First-principles data

Q: What does PBEsol+SOC give for VCo2Ga (Fm-3m)?
A: The density of states within about 0.4 eV of the Fermi level is 0.717 states/eV per atom, the largest spin moment on one atom is 0.914 μB and the largest orbital moment on one atom, in size is 0.022 μB.

Task: estimate the GGA-PBEsol result for the point defect Nᵢ× in WCrN₂ (Cm, monoclinic) (32 atoms per supercell).
Answer: density of states within about 0.4 eV of the Fermi level 0.490 states/eV per atom, spin polarisation near the Fermi level 0.22 %, net spin moment of the cell 2.739 μB and largest spin moment on one atom 1.895 μB

Q: What does r²SCAN give for the point defect C_B (8-fold site) in AlMn₃B₄ (Pmmm, orthorhombic) (1 of 16 replaced) (remark: doubtful: the cells may be in different spin or electronic states, so their differences needn't come from the stated change)?
A: The density of states within about 0.4 eV of the Fermi level is 0.463 states/eV per atom, the spin polarisation near the Fermi level is -36.37 %, the net spin moment of the cell is 27.76 μB and the largest spin moment on one atom is 2.561 μB.

Task: estimate the r2SCAN+SOC result for Sn₂InMg₇ (I4/mmm, tetragonal).
Answer: density of states within about 0.4 eV of the Fermi level 0.225 states/eV per atom

Task: estimate the MS-B86bl result for Al₅PtCo₂Ir₂ (P-1, triclinic).
Answer: density of states within about 0.4 eV of the Fermi level 0.355 states/eV per atom

Task: estimate the HSEsol result for the point defect Si_Mg× in AgLaMgSi₂ (I-4m2, tetragonal) (25 atoms per supercell).
Answer: density of states within about 0.4 eV of the Fermi level 0.344 states/eV per atom

Q: What does r²SCAN give for Ti substituting for Zr (site 1 of 2) in Zr3N2 (C2/m) (1 in 21)?
A: The density of states within about 0.4 eV of the Fermi level is 0.448 states/eV per atom.

Task: estimate the r²SCAN result for P substituting for S (next to 1 Hf and 2 V) in a sheet of Hf2VS4Te2 (1 in 12).
Answer: density of states within about 0.4 eV of the Fermi level 0.275 states/eV per atom, spin polarisation near the Fermi level 58.68 %, net spin moment of the cell 3.878 μB and largest spin moment on one atom 1.585 μB

Q: What does SOGGA give for the point defect Zr_Hf in PtMoHf₂ (Fm-3m, cubic) (Zr doping level: 6.25%)?
A: The density of states within about 0.4 eV of the Fermi level is 0.425 states/eV per atom.

Q: What does BEEF-vdW give for the point defect V_C× in Y₅C (R-3m, rhombohedral) (24 atoms per supercell)?
A: The density of states within about 0.4 eV of the Fermi level is 1.386 states/eV per atom.

Task: estimate the HSE result for the point defect Se_Te (next to 1 Bi and 5 Sn) in BiSn₄Te₅ (I4/m, tetragonal) (1 of 15 replaced).
Answer: density of states within about 0.4 eV of the Fermi level 0.339 states/eV per atom

Task: estimate the r²SCAN result for Ti6O2N (P42/mnm).
Answer: density of states within about 0.4 eV of the Fermi level 0.573 states/eV per atom

Q: What does r²SCAN give for VTi₂Ge₆ (C222, orthorhombic)?
A: The density of states within about 0.4 eV of the Fermi level is 0.392 states/eV per atom.

Task: estimate the GGA-PBEsol result for the point defect Cu_Se× (next to 1 Cu and 3 Ti) in InTi₄CuSe₈ (I-4m2, tetragonal) (28 atoms per supercell).
Answer: density of states within about 0.4 eV of the Fermi level 0.634 states/eV per atom, spin polarisation near the Fermi level 25.11 %, net spin moment of the cell 4.769 μB and largest spin moment on one atom 0.534 μB

Task: estimate the r²SCAN result for CuMgO₂ (P4/mmm, tetragonal).
Answer: density of states within about 0.4 eV of the Fermi level 0.343 states/eV per atom and energy of mixing from MgO and CuO in the Fm-3m structure -27.41 meV/atom

Q: What does HSE12 give for Ni₂TaMg (P4/mmm, tetragonal)?
A: The density of states within about 0.4 eV of the Fermi level is 0.295 states/eV per atom.

Task: estimate the r2SCAN+D3(BJ) result for the point defect Ti_Zr× (site 1 of 2) in MoZr₂Ti₂C₅ (R3m, rhombohedral) (40 atoms per supercell).
Answer: density of states within about 0.4 eV of the Fermi level 0.233 states/eV per atom

Q: What does GGA-PBEsol give for the point defect Cuᵢ× in CuAg₂Au₅ (C2/m, monoclinic) (32 atoms per supercell)?
A: The density of states within about 0.4 eV of the Fermi level is 0.296 states/eV per atom.

Q: What does GGA-PBEsol give for SrLa2CuAg5 (Amm2)?
A: The density of states within about 0.4 eV of the Fermi level is 0.642 states/eV per atom and the energy of mixing from SrLa2Cu6 and SrLa2Ag6 in the P6/mmm structure is 9.683 meV/atom.

Q: What does HSE give for NiRu₂Mo (P4/mmm, tetragonal)?
A: The density of states within about 0.4 eV of the Fermi level is 0.488 states/eV per atom.

Task: estimate the GGA-PBEsol result for In6N3PAs2 (P31m).
Answer: density of states within about 0.4 eV of the Fermi level 0.155 states/eV per atom, shear modulus (Hill average) 26.24 GPa, Young's modulus (Hill average) 70.94 GPa, elastic constant C11 110.9 GPa, elastic constant C12 62.94 GPa and elastic constant C13 54.86 GPa

Q: What does HSE give for Sc3Ir2Ni (P-3m1)?
A: The density of states within about 0.4 eV of the Fermi level is 0.384 states/eV per atom.

Task: estimate the BEEF-vdW result for P substituting for C (next to 4 Si) in WSi2C3 (P3m1) (1 in 12).
Answer: density of states within about 0.4 eV of the Fermi level 0.322 states/eV per atom

Task: estimate the HSE result for ReMo₃S₅Se₃ (Cm, monoclinic).
Answer: density of states within about 0.4 eV of the Fermi level 0.193 states/eV per atom

Task: estimate the r²SCAN result for the point defect V_Ge× (site 4 of 4) in ordered Sn₀.₂Ge₀.₈ (C2/m, monoclinic) (30 atoms per supercell).
Answer: density of states within about 0.4 eV of the Fermi level 0.219 states/eV per atom

Q: What does HSE give for Al₄Zn₂PdAg₁₇ (I4mm, tetragonal)?
A: The density of states within about 0.4 eV of the Fermi level is 0.263 states/eV per atom.

Q: What does SOGGA give for the point defect Si_C (site 2 of 2) in MoTiC₂ (R3m, rhombohedral) (Si doping level: 7.14%)?
A: The density of states within about 0.4 eV of the Fermi level is 0.146 states/eV per atom.

Q: What does HSE give for the point defect Br_Te (site 3 of 3) in Zr₅Te₆ (P-3m1, trigonal) (1 of 18 replaced)?
A: The density of states within about 0.4 eV of the Fermi level is 0.408 states/eV per atom.

Task: estimate the rVV10 result for the point defect Cd_Sb (site 3 of 3) in hexagonal Sb₂Te (1 of 24 replaced).
Answer: density of states within about 0.4 eV of the Fermi level 0.274 states/eV per atom

Q: What does r²SCAN give for Ni₂CoFeB₂ (Cm, monoclinic)?
A: The density of states within about 0.4 eV of the Fermi level is 0.671 states/eV per atom, the spin polarisation near the Fermi level is -60.30 % and the largest spin moment on one atom is 2.570 μB.

Q: What does HSE give for the point defect I_Te (next to 3 Ge and 3 Sc) in a sheet of ScGeTe₃ (1 of 12 replaced)?
A: The density of states within about 0.4 eV of the Fermi level is 0.315 states/eV per atom.

Q: What does r2SCAN+D3(BJ)+SOC give for Ba4RhO6 (I4/mmm)?
A: The density of states within about 0.4 eV of the Fermi level is 0.353 states/eV per atom.